SrO$_2$ (space group Pa-3) by DD-PBE0 → calculated VBM–CBM gap 6.92 eV
L12 ZrAl$_3$ (space group Pm-3m) by WC → calculated VBM–CBM gap 0.00 eV [experiment: ZrAl3 (tetragonal, I4/mmm): band gap 0 eV (a metal, no gap)]